First-principles data

We ran r2SCAN+rVV10 on a surface Mo atom (bonded to O and 10 Mo, and to N of the adsorbate; 1.1 Å below the adsorbate-free surface's top heavy atom) beside intact adsorbed benzotriazole on Mo(110), with half a layer of O in threefold hollows (2×1) (coverage 0.89 per nm²) and found that its d(Mo–O) is 2.16 Å, its minimum bond distance r$_{min}$(Mo–Mo) is 2.59 Å, its d$_{max}$(Mo–Mo) is 3.23 Å and its substrate–adsorbate bond distance d(Mo–N) is 2.11 Å.